| Crystal | Space group | System | Functional | Result |
|---|---|---|---|---|
| TaWMoP3 | Amm2 | uniaxial [100] strain of +2.4% | PBEsol | volume per atom 15 Å³/atom |
| Sn2CGe | P-4m2 | - | optB88-vdW | enthalpy of formation 0.7 eV atom⁻¹ |
| Sr2HfNbO6 | P4/mmm | constrained to the Sr2TiNbO6 lattice | PBEsol | DOS within ~0.2 eV of E_F 0.196 states/eV per atom |
| K6ZnTe4 | P6_3mc | - | PBE | C13 10.45 GPa; C33 19.39 GPa; C44 7.84 GPa; Voigt-Reuss-Hill Poisson ratio ν_VRH 0.286; longitudinal sound velocity v_l (polycrystalline) 2.896 km s⁻¹; aggregate shear-wave velocity V_S 1.584 km s⁻¹ |